Computed values

amorphous multicomponent oxide with In, Ga and Zn cations in a mole ratio of 1:3:2, O atom (bonded to 3 Ga; to 2 Ga and 1 Zn without the defect; 2.01 Å from the defect) at an O vacancy (charge +2; the missing O was bonded to 2 Ga and 1 Zn; nearest metals Ga at 1.9 Å, Zn at 2.1 Å, Ga at 2.6 Å, Ga at 3.2 Å and Zn at 3.3 Å); DFT (r2SCAN) (remark: such values missed their lab check; a learned potential made the glass); oxygen-17 quadrupolar coupling C_Q 6.02 MHz; quadrupolar asymmetry parameter ηQ 0.11
Zr adatom on Pt(111); transition-state theory on PBEsol with r²SCAN+rVV10's prefactor (remark: the same calculation in r2SCAN+rVV10 missed its lab check on barriers); site-to-site jump frequency per path along the easiest direction at 25 °C 8.6e+08 s⁻¹; site-to-site jump frequency per path along the easiest direction at 100 °C 4.4e+09 s⁻¹; site-to-site jump frequency per path along the easiest direction at 250 °C 2.8e+10 s⁻¹; site-to-site jump frequency per path along the easiest direction at 400 °C 7.9e+10 s⁻¹
NH2NH(ads) on Cl-precovered Rh(211) with an Cl areal density of 5.6 × 10^14 cm⁻², 1.07 nm² of surface per periodic cell; RPBE//rev-vdW-DF2 (remark: the same calculation in rev-vdW-DF2 missed its lab check on clean surfaces); formation energy with NH3(g) and H2(g) as reference states 1.75 eV; adsorption energy difference from the bare surface (positive if weaker) 0.45 eV
substitutional V on the Ta site in amorphous Ni50Ta50, avg. over sites; RPBE on r²SCAN geometries (remark: the same calculation in r2SCAN missed its lab check; a learned potential made the glass; only 2 sites gave a value; sites were chosen for an easy hop of the host's atom); vacancy-assisted diffusion activation energy measured from the Ta self-diffusion value (difference of migration barriers, less the binding to the vacancy) 0.41 eV
protolytic ligand substitution of Ga(CH3)3(g) with (CH3)2NNH2(g) that produces Ga(CH3N(CH3)NH)(CH3)2(g) and releases CH4(g); PBE0-D3(BJ)//ωB97X-D3(BJ); ΔrH(298 K) -68.3 kJ mol⁻¹
m-HfO2, defect pair of La incorporated on the Hf sublattice and W incorporated on the Hf sublattice, charge +2, spin 1/2, about C1 symmetry, nucleus: Hf with 7 O at 2.01 to 2.56 Å, 2.56 Å from the atom with the most spin; DD-PBE0 on HSE06 geometries; site spin magnetisation (Voronoi-cell integration) -0.013 electrons
amorphous multicomponent oxide with In, Ga and Zn cations in a mole ratio of 2:3:1, O atom (bonded to 3 Ga; 2.73 Å from the defect) at an O vacancy (charge +2; the missing O was bonded to 1 In and 2 Ga; nearest metals Ga at 2.0 Å, In at 2.0 Å, Ga at 3.0 Å, Ga at 3.1 Å and Ga at 3.5 Å); DFT (r2SCAN) (remark: not checked against measurements; a learned potential made the glass; without the cell's charged background, about 0.2 eV higher per unit of positive charge; with the core hole its sign may differ); O 1s BE shift (initial state only) vs. mean O BE of the defect-free film 0.43 eV; change in the atom's initial-state O 1s binding energy on introducing the defect -0.02 eV
gaseous Ir(CO)(PH3), name: carbonyl(phosphine)iridium; G0W0@ωB97X-D3(BJ)//ωB97X-D3(BJ) (remark: not checked against measurements); electron binding energy of occupied level 7, numbered downward from the highest with degenerate levels taken together 9.0 eV; electron binding energy of occupied level 8, numbered downward from the highest with degenerate levels taken together 12.0 eV; electron binding energy of occupied level 9, numbered downward from the highest with degenerate levels taken together 14.8 eV; electron binding energy of occupied level 10, numbered downward from the highest with degenerate levels taken together 15.4 eV; electron binding energy of occupied level 11, numbered downward from the highest with degenerate levels taken together 15.8 eV; electron binding energy of occupied level 12, numbered downward from the highest with degenerate levels taken together 18.6 eV
thermal ALD of Ni on Ni(111) from Ni(Me-amd)2, then CH3OH, doses: 10 Pa for 2 s then 100 Pa for 10 s, with 5 s purges, Me-amd: N,N'-dimethylacetamidinate; a mean-field microkinetic model on rev-vdW-DF2 (worse than guessing on published processes) (remark: this model missed its lab check; may miss an oxide, with no Hubbard U; the model has no sink for the precursor's carbon, so any that stays limits growth; no growth of Ni, with solid C favoured; that may be false, as this functional puts deposition too far uphill); net Ni growth per cycle at 100 °C 0.00 atoms/nm²; net Ni growth per cycle at 200 °C 0.00 atoms/nm²; net Ni growth per cycle at 300 °C 0.00 atoms/nm²; net Ni growth per cycle at 400 °C 0.00 atoms/nm²
β-Si3N4(0001) surface terminated with 6.0 NH2 and 6.0 NH per nm², band of the N-H stretch of hydrogen-bonded NH bonded to two Si (one mode per cell) at the reacting site after the step N-H* + B2H6 → N-B2H5* + H2, cell covering 1.5 square nanometres; r²SCAN+rVV10 (remark: the product may have lower forms); mean internuclear distance r of the bonds taking part in the stretch 1.026 Å; bond-projected interatomic force constant in Cartesian coordinates 36.3 eV/Å²; H-bond length d(H···N) 2.14 Å
CH2C(O)CHC/Ni2Al3(10-11) (Al-terminated); rev-vdW-DF2; sum of net atomic Bader charges over the adsorbate -3.73 e; work function change upon adsorption at one adsorbate per 1.21 nm² -0.02 eV; upper end of the adsorbate's harmonic vibrational spectrum 3045 cm^-1
Al3Sc (space group Pm-3m), Br migration by the interstitial mechanism, at rest Br takes a site of Al and pushes that atom out; r²SCAN+rVV10 + harmonic transition-state theory on rescaled r²SCAN geometries and vibrations (remark: not checked against measurements; the small cell strains the saddle, raising its energy; most of the impurity would be trapped at vacancies, so a measured diffusivity would be lower); common logarithm of the diffusion constant in m² s⁻¹ at 100 °C -28.0; common logarithm of the diffusion constant in m² s⁻¹ at 400 °C -18.8; common logarithm of the diffusion constant in m² s⁻¹ at 800 °C -14.6; Arrhenius activation energy Ea of diffusion at 400 °C 1.51 eV; log10 of the diffusion pre-exponential factor D0 (m²/s) at 400 °C -7.5